| Compound | Symmetry | System | Theory | Remark | ΔE relative to the R32 ordered structure (67% unlike pairs) [meV/atom] |
|---|---|---|---|---|---|
| rhombohedral Ba2SrCu3As3 | #155 | R32 order with 42% unlike pairs | TM | doubtful: it includes the strain energy of another functional's geometry | -4.583 |